First-principles data

According to MACE-MPA-0 (machine-learned potential), GaYCu₂S₄ (I-4, #82) has a lowest optical phonon at the zone centre (negative if imaginary) of 53.50 cm⁻¹.
At the r2SCAN meta-GGA level, Nb4Ni (Fmmm) shows a lowest optical phonon at the zone centre (negative if imaginary) of 75.82 cm⁻¹.
At the r2SCAN meta-GGA level, Sr2AuBi (Fm-3m) shows a lowest optical phonon at the zone centre (negative if imaginary) of 37.57 cm⁻¹.
According to GGA-PBEsol, PdCoY₂C (P4/mmm, #123) has a lowest optical phonon at the zone centre (negative if imaginary) of 39.03 cm⁻¹, a resistivity from phonons at 300 K (in the basal plane) of 20.93 μΩ cm, a resistivity from phonons at 300 K (along c) of 7.644 μΩ cm, an electron-phonon coupling constant λ of 0.285 and an electrons' mean free path at 300 K of 11.50 nm.
At the PET-OMat-S (machine-learned potential) level, CdAlIr₄Sr₄Si₂ (I4mm, #107) shows a lowest optical phonon at the zone centre (negative if imaginary) of 65.47 cm⁻¹.
At the HSE06+D3 level, H₆O₂ICl (R3m, #160) (-2% biaxial strain in the (0001) plane) shows a lowest optical phonon at the zone centre (negative if imaginary) of 56.70 cm⁻¹.
According to PET-OMat-S (machine-learned potential), Sn₂YLa (P4/mmm, #123) has a lowest optical phonon at the zone centre (negative if imaginary) of 59.49 cm⁻¹.
At the r2SCAN meta-GGA level, L12 CoNi₃ (Pm-3m, #221) (+2.4% biaxial strain in the (001) plane, other dimensions held) (remark: doubtful: the cells may be in different spin or electronic states, so their differences needn't come from the stated change) shows a lowest optical phonon at the zone centre (negative if imaginary) of 182.8 cm⁻¹.
At the EAM (force field) level, Co₇Ag (P4/mmm, #123) shows a lowest optical phonon at the zone centre (negative if imaginary) of 71.55 cm⁻¹.
According to r²SCAN+rVV10, HfMoS2Te2 (P-6m2) has a lowest optical phonon at the zone centre (negative if imaginary) of 22.11 cm⁻¹.
According to r2SCAN meta-GGA, Ca₂MgF₆ (P-31m, #162) (-1.5% uniaxial strain along [0001]) has a lowest optical phonon at the zone centre (negative if imaginary) of -81.83 cm⁻¹, a mean electronic relative permittivity of 2.081, a long-wavelength refractive index (mean over directions) of 1.442 and a birefringence (extraordinary less ordinary index) of -0.042.
According to HSE06 hybrid DFT, BaAsH (P2₁/m, #11) has a lowest optical phonon at the zone centre (negative if imaginary) of 51.58 cm⁻¹.
At the r2SCAN meta-GGA level, Au₃AsTe₄ (I-42m, #121) (+1.5% biaxial strain in the (001) plane) shows a lowest optical phonon at the zone centre (negative if imaginary) of 22.71 cm⁻¹.
According to r2SCAN meta-GGA, WNbGeC₃ (P3m1, #156) has a lowest optical phonon at the zone centre (negative if imaginary) of 89.37 cm⁻¹.
At the HSE06 hybrid DFT level, GaIr₂Zr (P4/mmm, #123) shows a lowest optical phonon at the zone centre (negative if imaginary) of 109.2 cm⁻¹.
According to r2SCAN meta-GGA, delafossite PdCoO2 (R-3m) (+1.6% biaxial strain in the (10-10) plane) has a lowest optical phonon at the zone centre (negative if imaginary) of 158.2 cm⁻¹.
At the r2SCAN meta-GGA level, Cu₄SrSb₂ (R-3m, #166) (on the lattice of SrCu4As2) shows a lowest optical phonon at the zone centre (negative if imaginary) of 50.00 cm⁻¹.
According to PET-OMAD-S (machine-learned potential), WC-type MoN (P-6m2) has a lowest optical phonon at the zone centre (negative if imaginary) of 479.4 cm⁻¹.
At the SevenNet-0+D3(BJ) (machine-learned potential) level, Zn₃Be₂Se₄Te (R3m, #160) (-1% biaxial strain in the (11-20) plane) shows a lowest optical phonon at the zone centre (negative if imaginary) of 35.62 cm⁻¹.
At the GGA-PBEsol level, α-V₂Zn₂O₇ (+1.5% shear strain between [010] and [100]) shows a lowest optical phonon at the zone centre (negative if imaginary) of 72.53 cm⁻¹, a mean electronic relative permittivity of 4.478 and a long-wavelength refractive index (mean over directions) of 2.116.
According to GGA-PBEsol, Co₂BaC₂ (I4/mmm, #139) has a lowest optical phonon at the zone centre (negative if imaginary) of 91.73 cm⁻¹.
At the r2SCAN meta-GGA level, Pd5Al (C2/m) shows a lowest optical phonon at the zone centre (negative if imaginary) of 75.98 cm⁻¹.
At the GGA-PBEsol level, ordered TaNbGe₀.₅Si₀.₅ (P4mm, #99) (on the lattice of Ta2Zr2GeSi) shows a lowest optical phonon at the zone centre (negative if imaginary) of 69.15 cm⁻¹.
At the r2SCAN meta-GGA level, In3Al2P2As3 (Imm2) (+1.5% shear strain between [100] and [001]) shows a lowest optical phonon at the zone centre (negative if imaginary) of 48.27 cm⁻¹.